DFT results

formula	symmetry	functional	E_form [eV atom⁻¹]	observed
K₃Cu₄Se₄	P2/m	PBE	-0.63	-
La₃Lu₃Se₇S₂	P2₁/m	r2SCAN	-2.27	-
YPt3B	P4mm	r2SCAN	-1.01	-
Be₂AsI	I4̄2d	HSE06+D3	-0.22	-
Li₂PbCl₆	R3̄	r2SCAN+rVV10	-1.46	-
IrAuBe₂	Fm3̄m	PBE	-0.32	-
L12 trinickel silicide	-	PBE	-0.46	formation enthalpy = -35.5 kcal/mol (298 K)
Rb₂HgO₂	I4/mmm	r2SCAN	-1.16	-
BiCd₂GaO₆	R3	r2SCAN	-1.37	-
NiAs-type CuSn	P6₃/mmc	r2SCAN	0.01	-
LiSrVS4	I-4	r2SCAN+rVV10	-1.46	-
tetrataenite (FeNi)	-	PBE	-0.07	-
PaCoSi3H	I4mm	r2SCAN	-0.39	-
Mg2CoNi2Si	C2/m	r2SCAN	-0.35	-
Ba3In(BO3)3	R-3	r2SCAN	-2.83	-
double perovskite Cs₂NaInF₆	-	r2SCAN	-3.02	-
CsCu₄TeSe₂	P4/nmm	r2SCAN	-0.42	-
ReOs	Pmma	PBE	-0.10	-
Li₂BaGeSe₄	I4̄2m	r2SCAN+rVV10	-1.34	-
cotunnite HfO2	Pnma	r2SCAN	-3.69	HfO2 (phase not stated): formation enthalpy = -271.1 kcal/mol, or -3.919 eV/atom (298 K)
PbO2	P-3m1	r2SCAN	-0.82	PbO2 (tetragonal, P42/mnm): formation enthalpy = -277 kJ/mol
Ag2Si2O5	P21	r2SCAN	-2.02	-
breithauptite (nickel monoantimonide)	-	r2SCAN+rVV10	-0.27	formation enthalpy = -20 kcal/mol, or -0.434 eV/atom (298 K)
Zr₃SnB	Pm3̄m	r2SCAN+rVV10	-0.56	-
Ba₂Ag₆S₅	P1̄	r2SCAN+rVV10	-0.82	-
In(OH)₃ (indium(III) hydroxide)	R3̄	r2SCAN	-1.37	In(OH)3 (Im-3): formation enthalpy = -895 kJ/mol (298 K)
C14 CeOs₂	P6₃/mmc	PBE	-0.22	-
LaGeSi	I41md	PBEsol	-0.71	-
In₆TeO₁₂	R3̄	r2SCAN	-1.72	-
TbNi₂B₅C	Amm2	PBEsol	-0.38	-
Ni3Sb	Pmmn	r2SCAN	-0.10	formation enthalpy = -75.3 kJ/mol (δ)
K₃GaV₂O₈	P3̄m1	r2SCAN	-2.42	-